Computed values

Compound	Symmetry	Method	Magnetic moment per atom [Bohr magnetons per atom]	experiment
CuCe2O2Se2	P42/nmc	r2SCAN meta-GGA	0.14	-
U2RuC2	I4/mmm	r2SCAN meta-GGA	0.00	-
Mn2Ti3VP6O24	P1	r2SCAN+U	0.00	-
Rh2Ta4N	Fd-3m	r2SCAN meta-GGA	0.23	-
Pu2Rb2Br7	Cmmm	r2SCAN+rVV10	1.00	-
Fe5Mn2Ta	I4/mmm	r2SCAN meta-GGA	0.00	-
MnNi4	I4/m	r2SCAN meta-GGA	1.29	Ni0.8Mn0.2 (alloy): saturation moment per atom 0.43 μB (96 K, at elevated temperature, not extrapolated to 0 K, magnetization)
EuAl2Te4	P4/nbm	r2SCAN+rVV10	1.00	-
ZnBaRbF6	Imma	r2SCAN meta-GGA	0.00	-
Rb6SiF12	R-3	r2SCAN meta-GGA	0.11	-
V3NiS6	P-1	r2SCAN meta-GGA	0.30	-
UPt2Si2	C2/m	r2SCAN meta-GGA	0.00	-
VPO4	P63mc	r2SCAN+U	0.00	-
CrSnS3	P21/m	r2SCAN+rVV10	0.00	-
AuPd15Mn4	P4/mmm	r2SCAN meta-GGA	0.00	-
SrAcNiO4	I4mm	r2SCAN+U	0.14	-
MnMg8	I4/mmm	r2SCAN meta-GGA	0.46	-
Zn3La2	Cmcm	r2SCAN meta-GGA	0.08	-
ZnTiLa2As2O2	P-4m2	r2SCAN meta-GGA	0.00	-
Ni12FeHf3	P4/mmm	r2SCAN meta-GGA	0.00	-
Nb2F13	P-1	r2SCAN+rVV10	0.07	-
Co6TiZr5	C2/m	r2SCAN meta-GGA	0.00	-
Fe5Li5Si7O24	P1	r2SCAN+U	0.12	-
MnAgO3	Cmmm	r2SCAN+U	0.45	-
IrCu6O8Br	Fm-3m	r2SCAN meta-GGA	0.00	-
Cu2Yb2O5	Pna21	r2SCAN meta-GGA	0.00	-
Sr2BiFeO6	I4/m	r2SCAN+U	0.00	-
ScMgCo	I4mm	r2SCAN meta-GGA	0.14	-
NiB12H12	C2/c	r2SCAN+rVV10	0.08	-
Bi2AuPu	P4/nmm	r2SCAN+rVV10	0.00	-
AuAg2Sr3Ba3	P-62m	r2SCAN meta-GGA	0.13	-
Mn2TaTi3	P4/mmm	r2SCAN meta-GGA	0.14	-